Calculated properties

ZnHgSe2 (space group Cm), +1% uniaxial strain along [001]; DFT-PBEsol; computed energy band gap: 0.00 eV
tetragonal Pd₂Si₄TaV (space group P4/mmm, no. 123); DFT-HSE06; computed energy band gap: 0.00 eV
hexagonal Ag₃Al₂Zn₃ (space group P6̄2m, no. 189); DFT-HSE06; computed energy band gap: 0.00 eV
tetragonal C₂Co₄CuFeSc₂ (space group I4/mmm, no. 139); DFT (LDA); computed energy band gap: 0.00 eV
monoclinic Ba₂Bi₂O₅ (space group P2₁/c, no. 14); r²SCAN+D4; computed energy band gap: 2.29 eV
trigonal BaP₂S₈Ti (space group P3̄, no. 147); DFT-PBEsol; computed energy band gap: 0.73 eV
SrNiF6 (space group R-3m), -4.5% biaxial strain in the (11-20) plane, other dimensions held; DFT-r2SCAN; computed energy band gap: 2.09 eV
monoclinic AsBi₂S₂ (space group C2/m, no. 12); r²SCAN+D4; computed energy band gap: 0.52 eV